## gas-phase ion-pair dissociation e⁻ + ZrH₂F₂ → ZrHF₂⁺ + H⁻ + e⁻
CCSD(T)//ωB97X-D3(BJ) results
remark: not checked against measurements
thermodynamic threshold energy at 0 K: 10.15 eV

## gas-phase reaction SiHMe(OEt)2 → SiH2Me(OEt) + MeCHO
transition-state theory on CCSD(T)//PBE0-D3(BJ) results
remark: not checked against measurements
lg(k∞/s⁻¹) at T = 200 °C: -19.0
lg(k∞/s⁻¹) at T = 300 °C: -13.4
lg(k∞/s⁻¹) at T = 400 °C: -9.4

## unmodified copper (111), ordered monolayer of the phosphonic acid C4H11O3P (R-PO(OH)2 → RPO3* + H2, R = butyl), 4.55 molecules per nm², 1 per cell
rev-vdW-DF2 results
number of gauche dihedrals in the tail chains: 0 per cell
mean count of surface attachment bonds: 6 per molecule
average O–Cu bond length (molecule–surface): 2.10 Å

## clean Si-Co-Si trilayer-terminated CoSi₂(111), C atom (bonded to O and W; one of 4 alike) of intact adsorbed W(CO)6, coverage 0.91 per nm²
r2SCAN ΔSCF on r2SCAN+rVV10 geometries results
remark: its lab check passed, but had no case like this; partly dissociated, with a bond stretched by over 18%; at best metastable, as a reacted form is lower
carbon 1s electron binding energy below the Fermi level after calibration against a single experimental peak: 285.80 eV

## HfO₂ with the monoclinic P21/c structure and dual cation substitution by In (12.5%) and Nb (12.5%), stress-free, one quasi-random Hf24In4Nb4O64 cell
PBEsol results
remark: not checked against measurements
energy difference from the polar Pca2_1 phase, E − E(Pca2_1): -46.1 meV per formula unit

## bare Ru(0001) slab, reaction Ru(tmm)(CO)3 → Ru(tmm)(CO)2* + CO* (Ru(tmm)(CO)3 = tricarbonyl(trimethylenemethane)ruthenium) at a full inhibitor layer of trimethoxy(propyl)silane (bound by Si(nPr)(OMe)3 → SiC6H15O3* + ½ H2; 1.9 per nm²), less one molecule per cell,, 1.57 nm² cell
optB88-vdW//r2SCAN+rVV10 results
remark: not checked against measurements; other bonds change too
transition-state energy referenced to the reactants at infinite separation: -3.31 eV
shift of the transition-state energy by the inhibitor, inhibited less uninhibited surface, each at its best site: -0.16 eV
reaction energy from the separated reactants to the adsorbed products: -3.43 eV

## molybdenum (110) surface with adsorbed HCOO, 1.12 nm² cell
RPBE//rev-vdW-DF2 results
remark: at best metastable in rev-vdW-DF2; a forced packing, past saturation
coverage-dependent average formation energy per adsorbate, θ = 12.5 nm⁻², relative to H₂O, CH₄ and H₂ in the gas phase: 2.76 eV

## gas-phase reaction SiEt(NMe2)3 → SiEt(NMe2)2 + NMe2
PBE0-D3(BJ) results
d_reactant(Si-N), leaving ligand: 1.728 Å
total bond order to the leaving ligand (Wiberg-Mayer analysis): 0.82
relaxed force constant of the breaking bond: 387 N/m
QTAIM charge of the leaving ligand in the reactant: -0.79 e
D_e to unrelaxed fragments: 401 kJ/mol

## amorphous Si₃N₄ slab bearing 4.3 NH₂ and 4.3 NH per square nanometer of surface, band of the antisymmetric N-H stretch of hydrogen-bonded NH2 bonded to Si (one mode per cell), 1.2 nm² cell
PBEsol results
remark: not checked against measurements; one small patch, and a learned potential made the glass; rough, from few k-points
IR intensity per cell summed over both in-plane directions: 96 km/mol

## chlorine adatom at the silicon-terminated (112) face of tetragonal WSi₂
rev-vdW-DF2 results
ΔZPVE on adsorption: 0.03 eV
net Bader charge of the adsorbate: -0.74 e
ΔΦ_ads at an area of 1.24 nm² per adsorbate: 0.22 eV
highest-frequency harmonic mode of the adsorbate: 314 cm⁻¹

## Ga,Nb co-doped antipolar orthorhombic Pbca Hf₀.₅Zr₀.₅O₂ with 12.5% Ga and 12.5% Nb on the cation sites, stress-free, one quasi-random Hf12Zr12Ga4Nb4O64 cell
PBEsol results
remark: not checked against measurements
energy difference from the polar Pca2_1 phase, E − E(Pca2_1): 14.3 meV per formula unit

## AlH(CH3)2Br adsorbed on Al-terminated Al3Ta(110)
r2SCAN+rVV10//rev-vdW-DF2 results
remark: the same calculation in rev-vdW-DF2 missed its lab check
formation energy taking Al(s), HBr(g), CH₄(g) and H₂(g) as the reference states: -1.36 eV